{"formula": "amorphous InGaZnO₄ generated with a cooling rate of 270 K/ps", "case": "In atom (bonded to 6 O; 3.64 Å from the defect) at an O vacancy with one H 4.0 Å away (charge +1; as H on metal; the missing O was bonded to 1 In and 2 Zn; the metals nearest to the vacant site are Zn at 1.8 Å, In at 2.2 Å, Zn at 2.3 Å, In at 2.8 Å and Ga at 3.1 Å)", "xc": "LAK on r2SCAN geometries", "remark": "such values missed their lab check, which had only other elements; a learned potential made the glass; includes a lasting rearrangement of the glass; the sign means little, as η is near 1", "quadrupole coupling C_Q of ¹¹⁵In [MHz]": -171}
{"formula": "a bilayer of GaSe-type Ga2SSe (Se-Ga-Ga-S from the bottom) on GaS midway between AbbA BaaB and AbbA CbbC stacking", "case": "sites lettered from the bottom, anions in capitals, strained to a common lattice", "xc": "optB86b-vdW", "remark": "not checked against measurements; sensitive to the choice of valence shells", "energy relative to AbbA BaaB stacking [meV per unit cell]": 12.95, "interlayer spacing between the facing atomic planes [Å]": 3.302}